Calculated properties

Calculations on Pb_Ga in ordered CuGaSe₀.₅Te₁.₅ (C2) (1/8 substitution) with r2SCAN+SOC (remark: doubtful: it includes the strain energy of another functional's geometry) yield a substitutional energy of 1.27 eV.
With r2SCAN+rVV10, we obtain for Al_Cr in CrBaS₂ (P4/nmm) (1/8 substitution) a substitutional energy of -0.28 eV.
Calculations on Zr substituting for Hf in HfGe2 (C2/c) (1 in 10) with r2SCAN yield a substitutional energy of -0.45 eV.
With PET-MAD-S 1.6 (machine-learned potential), we obtain for Pb_Al in AlZr₅C₂ (P6̄m2) (1/4 substitution) a substitutional energy of -0.27 eV.
With PBEsol, we obtain for B_N (next to 2 Hf, 2 Ti and 2 V) in VTi₃Hf₂N₆ (Pm) (1/12 substitution) (remark: doubtful: two programs disagree under PBEsol) a substitutional energy of 2.00 eV.
With PET-OMat-S (machine-learned potential), we obtain for Zn_Rh in Al₂Rh₄FeMn (P4/mmm) (1/16 substitution) a substitutional energy of 1.14 eV.
Calculations on Bi substituting for V in VPd3 (Pm-3m) (1 in 8) with PBEsol (remark: not the ground state) yield a substitutional energy of 0.19 eV.
With OFR2, we obtain for Hf_Zr in Ni₃ZrGe₂ (P6₃/mmc) (1/6 substitution) (remark: doubtful: it includes the strain energy of another functional's geometry) a substitutional energy of 0.31 eV.
With MACE-MPA-0 (machine-learned potential), we obtain for Ti_Ru in B20 RuSi (1/16 substitution) a substitutional energy of -0.32 eV.
With vdW-DF-C09, we obtain for Cu_Au in AuTa₄SiC₂ (P6̄m2) (1/4 substitution) (remark: doubtful: it includes the strain energy of another functional's geometry) a substitutional energy of 0.88 eV.
With PET-OMat-S (machine-learned potential), we obtain for Cu_Cd in ilmenite SnCdO₃ (R3̄) (1/8 substitution) a substitutional energy of 2.17 eV.
Calculations on Ni substituting for Co in Zr3Co4Ge4 (C2/m) (1 in 12) with PBEsol (remark: doubtful: it relaxed to a cell whose proportions differ from the given one's by over 8%) yield a substitutional energy of -0.29 eV.
With r2SCAN, we obtain for Ti substituting for Nb in TaNb2W4Mo (Pmmm) (1 in 8) a substitutional energy of 0.09 eV.
With MACE-MPA-0 (machine-learned potential), we obtain for Cd substituting for Mg in Mg3Co4Si4 (I-43m) (1 in 12) a substitutional energy of 0.74 eV.
Calculations on Na substituting for Sr in SrAuSbSe3 (P21/m) (1 in 4) with r2SCAN+SOC (remark: doubtful: it includes the strain energy of another functional's geometry) yield a substitutional energy of 2.43 eV.
With PBEsol, we obtain for Ag_Mg in SnSc₂MgO₆ (R3) (1/4 substitution) a substitutional energy of 6.49 eV.